r2SCAN meta-GGA gives Mg₃Mn₃V₂S₈ in No. 164 a volume of 17.2 Å³/atom.

r²SCAN+U predicts that Ba₂CoSbO₆ in No. 186 has a volume of 13.7 Å³/atom.

r2SCAN meta-GGA gives NaGaOS in No. 26 a volume of 18.3 Å³/atom.

DFT (PBEsol) gives ZnTh2HfP2N8 in P1 a volume of 13.4 Å³/atom.